DFT results

formula & symmetry & system & theory & remark & surface energy σ [J m⁻²] \\
\hline
monoclinic NbCl$_{4}$(001) & No. 12 & - & r2SCAN+rVV10 & - & 0.12 \\
tetragonal CdZnTe$_{2}$(100) & No. 122 & - & r2SCAN+rVV10 & - & 0.50 \\
pseudobrookite CoTi$_{2}$O$_{5}$(023) & - & - & GGA-PBEsol & - & 0.75 \\
orthorhombic TiW$_{2}$Ge$_{6}$(001) & No. 21 & - & r²SCAN & - & 1.45 \\
Cd3ZnS4 & P-43m & (310) surface & r²SCAN & perhaps lowered by a distortion & 0.65 \\
tetragonal HfCuSiAs(112) & No. 129 & - & r²SCAN & - & 1.41 \\
tetragonal Mg$_{2}$PtO$_{4}$(210) & No. 95 & - & r2SCAN+rVV10 & - & 2.01 \\
half-Heusler MgPtSb(331) & - & - & r²SCAN & - & 0.99 \\